DFT results

Calculations on the (110) surface of Ni2Mn2Th5N9 (nickel manganese thorium nitride) in No. 139 with r2SCAN+rVV10 yield an electron work function of 3.69 eV.
With LDA, we obtain for the (001) surface of Ni5AlP (nickel aluminum phosphide) in No. 123 (NM calculation) an electron work function of 5.48 eV.
Calculations on the (211) surface of intermetallic ZrIr in No. 62 with r²SCAN yield an electron work function of 4.00 eV.
Calculations on the (001) surface of intermetallic ScNiAl in No. 74 (NM calculation) with r²SCAN yield an electron work function of 3.57 eV.
Calculations on the (10-11) surface of hexagonal ZrRuAs with r²SCAN yield an electron work function of 3.89 eV.
Calculations on the (001) surface of Ac3GeS2 in No. 51 with r²SCAN yield an electron work function of 1.79 eV.
With r2SCAN+rVV10, we obtain for the (0001) surface of Sc2ZrN2 (scandium zirconium nitride) in No. 164 an electron work function of 4.56 eV.
Calculations on the (201) surface of Zr3TaC4 (zirconium tantalum carbide) in No. 65 with r²SCAN yield an electron work function of 3.53 eV.